Simulation summary

Compound & Space group & Theory & D(E$_{F}$) with spin-orbit interaction [per eV per atom] \\
\hline
AlPd$_{4}$Sb & Pnma, No. 62 & r2SCAN & 0.20 \\